Computed values

formula & space group & case & theory & superconducting temperature by anisotropic Eliashberg theory in r2SCAN, with any correction for spin-orbit coupling [K] \\
\hline
cubic Ba$_{3}$Nb$_{4}$O$_{12}$ (barium niobium oxide) & Im$\bar{3}$m, No. 229 & - & anisotropic Eliashberg theory in r2SCAN & 0.0 \\
tetragonal ZrNb$_{2}$ intermetallic & P4/nmm, No. 129 & - & anisotropic Eliashberg theory in r2SCAN & 17.8 \\
rhombohedral ruthenium diboride (RuB$_{2}$) & R$\bar{3}$m, No. 166 & spin-orbit: if heavy & anisotropic Eliashberg theory in r2SCAN & 23.3 \\
hexagonal KC$_{6}$ (potassium carbide) & P6/mmm, No. 191 & spin-orbit: if heavy & anisotropic Eliashberg theory in r2SCAN & 8.6 \\
orthorhombic V$_{2}$RuSi (vanadium ruthenium silicide) & Pma2, No. 28 & spin-orbit: if heavy & anisotropic Eliashberg theory in r2SCAN & 0.9 \\
cubic Zr$_{3}$Nb$_{2}$MoO (zirconium niobium molybdenum oxide) & Fd$\bar{3}$m, No. 227 & spin-orbit: if heavy & anisotropic Eliashberg theory in r2SCAN & 1.4 \\
MgAl & Pmma & spin-orbit: if heavy & anisotropic Eliashberg theory in r2SCAN & 0.5 \\
orthorhombic TiMo$_{2}$C$_{2}$ (titanium molybdenum carbide) & Cmcm, No. 63 & - & anisotropic Eliashberg theory in r2SCAN & 18.9 \\
orthorhombic ScZr$_{2}$ intermetallic & Cmcm, No. 63 & - & anisotropic Eliashberg theory in r2SCAN & 0.5 \\
tetragonal ScTi$_{4}$N$_{5}$ (scandium titanium nitride) & I4/mmm, No. 139 & spin-orbit: if heavy & anisotropic Eliashberg theory in r2SCAN & 12.4 \\
rhombohedral Mg$_{3}$B$_{4}$O & R$\bar{3}$m, No. 166 & spin-orbit: if heavy & anisotropic Eliashberg theory in r2SCAN & 35.8 \\
rhombohedral Mo$_{2}$TcC (molybdenum technetium carbide) & R$\bar{3}$m, No. 166 & spin-orbit: if heavy & anisotropic Eliashberg theory in r2SCAN & 16.0 \\
cubic niobium monoxide (NbO) & Pm$\bar{3}$m, No. 221 & - & anisotropic Eliashberg theory in r2SCAN & 3.2 \\
monoclinic Sc$_{6}$O$_{5}$N & C2/m, No. 12 & spin-orbit: if heavy & anisotropic Eliashberg theory in r2SCAN & 3.5 \\
rhombohedral K$_{3}$La$_{2}$AsS$_{2}$ & R$\bar{3}$m, No. 166 & spin-orbit: if heavy & anisotropic Eliashberg theory in r2SCAN & 0.0 \\
tetragonal ZrNbCN & P4/mmm, No. 123 & spin-orbit: if heavy & anisotropic Eliashberg theory in r2SCAN & 13.4 \\
Mg2InB2 & R-3m & spin-orbit: if heavy & anisotropic Eliashberg theory in r2SCAN & 0.5 \\
Y4CN & Imma & - & anisotropic Eliashberg theory in r2SCAN & 0.0 \\
tetragonal LiNi$_{4}$H$_{5}$ (lithium nickel hydride) & I4/m, No. 87 & spin-orbit: if heavy & anisotropic Eliashberg theory in r2SCAN & 2.7 \\
TiZn2In & P4/mmm & - & anisotropic Eliashberg theory in r2SCAN & 0.0 \\
L21 ScPd$_{2}$Al & - & spin-orbit: if heavy & anisotropic Eliashberg theory in r2SCAN & 1.0 \\
TiNb2Cu & P4/nmm & spin-orbit: if heavy & anisotropic Eliashberg theory in r2SCAN & 15.1 \\
rhombohedral Tc$_{7}$C (technetium carbide) & R$\bar{3}$, No. 148 & spin-orbit: if heavy & anisotropic Eliashberg theory in r2SCAN & 22.0 \\
monoclinic LiC$_{5}$ (lithium carbide) & C2/m, No. 12 & spin-orbit: if heavy & anisotropic Eliashberg theory in r2SCAN & 2.1 \\